DFT results

the (010) C1 N4 Zr5 surface (Immm) (4.6 Å thick film) was studied in DFT (r2SCAN), where its surface formation energy equals 1.67 J/m2. the (001) Ag3 Te2 surface (P-42_1m) (20.5 Å thick film) was studied in r2SCAN+SOC (remark: doubtful: it includes the strain energy of another functional's geometry), where its surface formation energy equals 0.26 J/m2.